First-principles data

According to PBE+D3(BJ), Mo4S5Se3 (space group P3m1, trigonal) (-1.2% biaxial strain parallel to (0001)) has a hole effective mass (harmonic mean over directions) of 1.076 m₀, a strain-induced change in total energy of 4.574 meV atom⁻¹ and an average in-plane stress (σxx + σyy)/2 (tensile > 0) of -3.235 GPa.
At the PBE level, TaVO5 (space group Pm, monoclinic) (at 15 gigapascals) shows a hole effective mass (harmonic mean over directions) of 1.795 m₀.